Simulation summary

AgCu₂TaS₄ (space group P4̄2m) was studied in r²SCAN, where its density equals 4.93 g/cm³, its energy above competing phases equals -10 meV/atom and its cohesive energy equals 4.49 eV/atom.